Computed values

r²SCAN+rVV10 predicts that Sr4PS2Cl [I4/mmm] has a heat of formation of -2.2 eV atom⁻¹. r2SCAN meta-GGA predicts that MgRhIrIn [F-43m] has a bulk elastic modulus of 170 GPa.